Within ωB97X-D3(BJ), the gas-phase silylation HfI4 + Si2H6 → Hf(SiH3)I3 + SiH3I is found to have a reaction entropy at 298 K and 1 bar of 25.6 J/(mol K) and a zero-point contribution to the reaction enthalpy of -0.5 kJ/mol.